| Compound | Space group | Functional | Bulk modulus [GPa] |
|---|---|---|---|
| Ga4HgP4Se | R3m, rhombohedral | PET-MAD-S 1.6 (machine-learned potential) | 72 |
| In2HgCu2Se5 | Cm, monoclinic | PBEsol | 60 |